First-principles data

[LAK on r²SCAN geometries] a-In–Ga–Zn–O with cation ratio In:Ga:Zn = 2:3:1, In atom (bonded to 6 O; 3.89 Å from the defect) at an O vacancy with one H 2.9 Å away (charge -1; as H on metal; the missing O was bonded to 1 In and 2 Ga; the metals nearest to the vacant site are Ga at 1.4 Å, Ga at 1.6 Å, In at 2.2 Å, Ga at 2.8 Å and Ga at 3.5 Å) (remark: such values missed their lab check, which had only other elements; a learned potential made the glass; metals trap two of the electrons, and in HSE06 such forms are almost never as stable as charge +1; the sign means little, as η is near 1): indium-115 quadrupolar coupling C_Q = 170 MHz
[rev-vdW-DF2] AbA Ac-stacked BP on WSSe, with the WSSe atomic planes S, W, Se from the bottom up, stacking order: bottom → top, anions: uppercase, in-plane lattices: strained to match (remark: not checked against measurements; sensitive to the choice of valence shells): ΔE w.r.t. AbA Ba stacking = 28.38 meV per unit cell, interlayer gap Δz between the interfacial atomic planes = 3.776 Å
[r2SCAN] NiSi (space group Pnma), pair of substitutional aluminum atoms on the Si sublattice, MnP prototype, 96 atoms in the defect-free supercell: d(Al–Al) in the lowest-energy structure found = 2.98 Å
[HSE06 ΔSCF on r²SCAN geometries] a-In–Ga–Zn–O with cation ratio In:Ga:Zn = 1:4:1, In atom (with a share of the trapped electrons; neighbours O at 2.15, 2.16, 2.23 and 2.32 Å; nearest metal Ga at 2.97 Å; 1.83 Å from the defect) at an O vacancy (charge 0; the missing O was bonded to 1 In and 2 Ga; nearest metals Ga at 1.8 Å, In at 1.8 Å, Ga at 2.6 Å, Ga at 3.3 Å and Ga at 3.3 Å) (remark: not checked against measurements; a learned potential made the glass): In 3d XPS binding energy shift vs. the mean over In atoms in the defect-free film = -0.59 eV
[PBEsol on r²SCAN+rVV10 geometries] RuAl(001)/PbTiO3(001)/RuAl(001) capacitor (P4mm film, Ru-terminated electrodes) under short-circuit boundary conditions, film 16 cation planes thick, bottom/top terminal layers TiO2/PbO, CsCl-type RuAl electrodes adopting the film's in-plane lattice parameter, abrupt, single-domain (remark: not checked against measurements; the electrode is strained by up to 8.0%; an energy is sensitive to spin): [E(P↑) − E(P↓)]/A = 0.46 J m⁻²
[r2SCAN] AlN, germanium–zirconium complex (Ge_Al–Zr_Al), defect charge of 0 (remark: such values missed their lab check, which had only other elements): ΔEB(Al 2p) relative to the perfect crystal (initial state, mean of 2 atoms 2.8 Å from the defect centre) = 0.17 eV, initial-state shift in Al 2p core-electron binding energy (ΔCEBE) from its perfect-crystal value, for a single atom 2.9 Å from the defect center = -0.27 eV, ΔEB(Al 2p) relative to the perfect crystal (initial state, mean of 2 atoms 3.4 Å from the defect centre) = 0.20 eV, initial-state shift in Al 2p core-electron binding energy (ΔCEBE) from its perfect-crystal value, for a single atom 3.7 Å from the defect center = -0.08 eV, initial-state shift in Al 2p core-electron binding energy (ΔCEBE) from its perfect-crystal value, for a single atom 3.9 Å from the defect center = -0.09 eV
[HSE06] near-interface trivalent silicon (two Si back bonds, one O back bond), HfO2 on Si(001), 0.4 Å into the Si from interface 1, the upper (001) face of Si against HfO2, total charge 0, reaction: Si• + NH3 → Si-NH2 + H (remark: one path at one site in one model; the bonds that change differ from those named; the released atom ends up bonded, not free; the products have a lower arrangement; not checked against measurements): final-state energy, EFS, with the bare neutral dangling bond and NH3 in the gas phase as the energy zero = 0.44 eV
[binary-encounter-Bethe (BEB) theory on G0W0 levels//ωB97X-D3(BJ)] gaseous TiF2(NH2), name: amidodifluorotitanium (remark: not checked against measurements): 10 eV total electron ionisation (EI) cross-section = 0.0716 Å², 12 eV total electron ionisation (EI) cross-section = 0.303 Å², 15 eV total electron ionisation (EI) cross-section = 0.801 Å², 20 eV total electron ionisation (EI) cross-section = 2.48 Å², 30 eV total electron ionisation (EI) cross-section = 5.02 Å², 50 eV total electron ionisation (EI) cross-section = 7.47 Å²
[PBEsol] β-Si3N4(0001) (NH2: 6.0 nm⁻², NH: 6.0 nm⁻²), band of the antisymmetric Si-C stretch of CH3 bonded to Si (mixed with the rock of CH3 bonded to Si; skeletal bend at Si bonded to two C and two N; the higher in wavenumber of 2 such; one mode per cell) at the reacting site after the step N-H* + SiMe2(NMe2)2 → N-SiMe2(NMe2)* + HNMe2, 1.5 nm² surface cell (remark: not checked against measurements; the product may have lower forms): infrared intensity per cell for polarization perpendicular to the surface = 9.8 km/mol
[HSE06] zircon (ZrSiO4), fluorine–hydrogen complex (F_O–H_i), charge +1, spin 1/2, about C1 symmetry, nucleus: O with 1 Si at 1.61 Å and 2 Zr at 2.12 to 2.20 Å, 2.12 Å from the atom with the most spin (remark: this charge is never the stable one): p-orbital spin population in the atom's PAW sphere = 0.006 electrons
[rev-vdW-DF2] uncoated beta-Ga2O3(010), ordered monolayer of the sulfonic acid C8H18O3S (R-SO3H → RSO3* + H*, R = octyl, H* on a surface anion), packing density 1.46 molecules/nm², 1 per supercell: total number of gauche linkages in the tails = 0 per cell, average number of bonds anchoring the adsorbate to the surface = 2 per molecule, average O(molecule)–Ga(surface) bond distance = 1.94 Å
[ωB97M-V//ωB97X-D3(BJ)] gas-phase protolysis Rh(MeCp)(chd) + HBr → Rh(chd)Br + MeCpH, MeCpH: 1-methylcyclopentadiene, chd: 1,3-cyclohexadiene (remark: this method missed its lab check on transition metals' reaction enthalpies): heat of reaction ΔH at 298 K = 71.8 kJ mol⁻¹, reaction Gibbs energy ΔrG at 100 °C and 1 bar = 53.4 kJ mol⁻¹, reaction Gibbs energy ΔrG at 200 °C and 1 bar = 48.8 kJ mol⁻¹, reaction Gibbs energy ΔrG at 300 °C and 1 bar = 44.5 kJ mol⁻¹, reaction Gibbs energy ΔrG at 400 °C and 1 bar = 40.3 kJ mol⁻¹
[r2SCAN] F at the Cu(111)/Ta-terminated rock-salt TaN(111) coincidence interface, most stable interstitial site, 0.72 nm² per solute atom, 13:9 coincidence of surface unit cells, 13.9° in-plane rotation, strain in TaN of -2.3% and -2.3% (remark: not checked against measurements; an idealized interface, with no sites tried inside the TaN; the partner has distorted): dopant or impurity segregation energy, bulk Cu substitutional site as zero (negative if trapped) = -1.49 eV
[DD-RSH-CAM] rhombohedral AlLaO3 (space group R-3c), bismuth-on-lanthanum substitution (remark: spin-orbit coupling matters here, and is left out; r2SCAN misplaces the host's 4f levels; a less sure level; a charge may not be stable; the host's gap may be too wide): E(0/1−) - E_VBM = 5.68 eV, E_CBM - E(0/1−) = 0.73 eV, E(1−/2−) - E_VBM = 5.85 eV, E_CBM - E(1−/2−) = 0.57 eV
[r²SCAN molecular dynamics] GaInAs2, lattice As atom given an initial recoil energy, CuAu-ordered ZB, first shell 2 Ga and 2 In, 144 atoms per supercell, 0 K, recoil direction roughly 3° from [111], 70° off the closest bond, b = 2.2 Å from the As atom 3.3 Å downstream (remark: not checked against measurements; from the kinematics of one head-on collision with a free atom): threshold Xe ion energy for any lasting displacement damage = 10.3 eV, minimum electron kinetic energy to reach the recoil threshold for any residual lattice damage = 259 keV
[r²SCAN+rVV10] amorphous InGaZnO4 with 6.9 OH/nm², band of the Si-H stretch of SiH2 bonded to two O (2 modes per cell) at the reacting site after the step O-SiH2(NHtBu)* + H2O → O-SiH2(OH)* + tBuNH2 (earlier: SiH2(NHtBu)2 binds at O-H and loses NHtBu as tBuNH2), 1.2 nm² surface cell (remark: not checked against measurements; one small patch, and a learned potential made the glass; the product may have lower forms): infrared intensity per cell for polarization perpendicular to the surface = 25 km/mol
[r2SCAN] a-In–Ga–Zn–O with cation ratio In:Ga:Zn = 1:2:1, Ga atom (bonded to 4 O; 3.65 Å from the defect) at an O vacancy (charge +2; the missing O was bonded to 1 In, 1 Ga and 1 Zn; nearest metals Zn at 2.5 Å, In at 2.8 Å, Ga at 2.9 Å, Ga at 3.2 Å and Zn at 3.3 Å) (remark: not checked against measurements; a learned potential made the glass; without the cell's charged background, about 0.2 eV higher per unit of positive charge; with the core hole its sign may differ): Ga 1s XPS binding energy shift (initial-state approximation) referenced to the mean of all Ga sites in the defect-free film = 0.16 eV, ΔEB(Ga 1s, initial state) with respect to the same site in the defect-free cell = 0.40 eV
[binary-encounter-Bethe (BEB) theory on G0W0 levels//ωB97X-D3(BJ)] gaseous α-terpinene, name: 1-isopropyl-4-methyl-1,3-cyclohexadiene (remark: not checked against measurements): electron ionization (EI) cross-section peak energy = 72 eV
[transition-state theory on RPBE] single molybdenum adatom at the B-type step edge, with its triangular microfacet, on cobalt (0001) (remark: the same calculation in r2SCAN+rVV10 missed its lab check on barriers; the search for paths was incomplete; a saddle lies slightly off the traced path; the prefactor is assumed, and may be tenfold off; only a scale, as the barrier is under 3 kT): exchange rate per path for step descent at 250 °C = 2e+11 s⁻¹, exchange rate per path for step descent at 400 °C = 3.7e+11 s⁻¹
[HSE06 on r²SCAN+rVV10 geometries] t-phase ZrO2 (space group P42/nmc) with 12.5 cation% Ti, in-plane lattice fixed to the polar phase's (001) plane at -2% biaxial strain, most stable orientation of this phase, one Zr28Ti4O64 special quasirandom structure (remark: not checked against measurements): ΔE_HOMO relative to the polar Pca2_1 film, aligned at the anions = -0.10 eV, CBM position referenced to the CBM of the polar Pca21 film, using anion alignment = 0.09 eV
[LAK ΔSCF on r²SCAN geometries] a-Ga-Zn-O (cation ratio Ga:Zn = 1:5), hydroxyl's O at interstitial H (charge +1) (remark: a learned potential made the glass; some sites include a lasting rearrangement of the glass): intersite spread in the chemical shift of the O 1s photoelectron binding energy (1σ, 28 sites) = 0.43 eV
[HSE06 on r²SCAN geometries] amorphous Zn2SiO4 with one added Ca atom, +2 charge state, Fermi level at the middle of the gap, averaged over supercells using the most stable site in each (remark: not checked against measurements; a learned potential made the glass): solution energy with a gas-phase Ca atom as reference = -7.41 eV
[r²SCAN+rVV10 on rescaled rev-vdW-DF2 geometries] inward boron diffusion at PtSi(011) (Si-terminated), lattice setting b < a < c, 1.3 × 10¹⁴ B atoms/cm², initial state the most stable site at depth ≤ 2.37 Å, final state the most stable site at depth 2.37–4.73 Å (remark: not checked against measurements; a host atom moved far off its site): effective barrier for the overall process, ZPE not included = 1.41 eV
[HSE06 on r²SCAN geometries] single layer of MoS2, modified by S→Cl substitution at 2.9 per nm², recoil ejection of MoCl2 from the surface, whole-group outward normal kick of MoCl2 (shared ligands counted), surface bonds 4 Mo-S + 4 Cl-Mo, Mo depth 1.90 Å below the highest atom, 1.40 nm² cell at 0 K (remark: not checked against measurements): energy to remove a neutral MoCl2 fragment to infinity without any relaxation = 9.54 eV
[harmonic transition-state theory on r²SCAN+rVV10//rev-vdW-DF2] surface reaction C5H5* + O* → cyclo[CCHCHCHCH]* + OH* over Ir(100) (remark: the same calculation in rev-vdW-DF2 missed its lab check on barriers): log10 of the site-normalized forward rate constant in s⁻¹ at unit coverages, 200 °C = 1.6, log10 of the site-normalized forward rate constant in s⁻¹ at unit coverages, 300 °C = 3.5, log10 of the site-normalized forward rate constant in s⁻¹ at unit coverages, 400 °C = 4.8, log10 kb (s⁻¹ per site, unit coverages) at 300 °C = 7.8
[r²SCAN+rVV10] silanol-terminated SiO2 (α-cristobalite, (101) face) with 4.9 single ≡Si–OH sites per nm², C atom (in C6H15O6Si; bonded to H, 2 O and C) of the adsorbed product of the step O-Si(OEt)3* + O3 → O-Si(OEt)2(OCHMe-OOOH)* (earlier: Si(OEt)4 binds at O-H and loses OEt as EtOH), surface coverage 0.61 nm⁻² (remark: the product may have lower forms): bonded C–H distance = 1.09 Å, bonded C–O distance = 1.41 Å, C-C bond distance = 1.51 Å, height above the topmost non-hydrogen atom of the adsorbate-free surface = 2.1 Å
[harmonic transition-state theory on RPBE//rev-vdW-DF2] HfNCl3* + H* -> HfNCl2* + HCl* on Hf/N-terminated HfN (100) (remark: freeing the products takes more than this barrier; a much lower path may exist; the path's real top is probably higher; only an estimate, as no saddle converged; a reactant or product has no intact minimum): log10 of the site-normalized forward rate constant in s⁻¹ at unit coverages, 200 °C = -16.6, log10 of the site-normalized forward rate constant in s⁻¹ at unit coverages, 300 °C = -11.4, log10 of the site-normalized forward rate constant in s⁻¹ at unit coverages, 400 °C = -7.7
[PW6B95-D3(BJ)//ωB97X-D3(BJ)] Ti(CH3CH(CH3)O)4 + Si2H6 → Ti(CH3CH(CH3)O)3(SiH3) + SiH3OCH(CH3)2 (silylation, gas phase) (remark: not checked against measurements): Δ‡H at 298 K (singlet PES, referenced to separated reactants) = 76.4 kJ mol⁻¹
[ωB97X-D3(BJ)] reactant adduct of the vapor-phase abstraction step AlH(CH3)2 + Br → Al(CH3)2 + HBr, in the doublet electronic state: Al-H internuclear distance for the bond broken in going from reactants to products = 1.59 Å, Al-H Mayer bond order (bond broken by the reaction) = 0.94, distance between the Br and H atoms that become bonded in the reaction = 3.30 Å, Mayer bond order (MBO) of the Br–H bond created during the reaction = 0.00
[PBE0-D3(BJ) on r²SCAN+rVV10 geometries] amorphous Nb2O5, reaction Nb-O + CH3OH → Nb-OCH3 + H-O of one molecule with one Nb-O bond, at one 1.8 Å bond picked for a low product, with the attacked Nb bonded to 5 O, and the leaving O to 2 Nb at an angle of 142° to the bond (remark: barely checked against measurements; a learned potential made the glass; other bonds change too; probably about 0.2 eV too low, to judge by coupled cluster on molecules; the search is unsure in glasses with a metal; the attacked bond doesn't fully break): energy of the activated complex relative to the free gas and the bare glass = 0.70 eV, reaction barrier measured from the molecule's most stable state beside the bond = 0.98 eV
[transition-state theory on RPBE//r²SCAN+rVV10] hydroxylated m-ZrO2(-111) (4.5 bridging OH nm⁻²), reaction O-Ti(NMe2)3* + H2O → O-Ti(NMe2)2(OH)* + HNMe2 (co-reactant's ligand exchange; following O-H* + Ti(NMe2)4 → O-Ti(NMe2)3* + HNMe2; the grafted Ti is bonded to two O of the surface), cell area 1.33 nm² (remark: r2SCAN+rVV10 missed its lab check on barriers; a higher saddle may lie on the way; a lower path may exist; the barrier may be largely the molecule's release from another site): lg(k/s⁻¹) for passage over the barrier from the adsorbed state at 400 °C = 3.2
[PBEsol] in-plane Re diffusion in the Σ5 (210)/[001] symmetric tilt GB of BCC Mo (remark: the same calculation in r2SCAN missed its lab check; may depend on the cell's width): substitutional rhenium–molybdenum vacancy pair energy relative to the most stable rhenium state there = 0.56 eV